DFT results

formula; symmetry; method; formation energy [eV/atom]
Nb6IrNi; Pm-3, cubic; SCAN; -0.30
HfZrMoRh; F-43m, cubic; RPA@r2SCAN; -0.47